DFT results

Q: What does GGA-PBEsol give for B1-phase AlN with Sc occupying 66.7% of cation sites (stress-free, Sc32Al16N48 SQS supercell, one configuration) (remark: the same calculation in HSE06 missed its lab check)?
A: The calculated band gap (counting any defect levels) is 0.35 eV.

Task: estimate the r²SCAN result for wz-GaN:Zn,Si with 25% Zn and 25% Si as percentages of all cation sites (stress-free, Ga24Zn12Si12N48 SQS supercell, one configuration) (remark: not checked against measurements).
Answer: electromechanical coupling kt² 1.4 %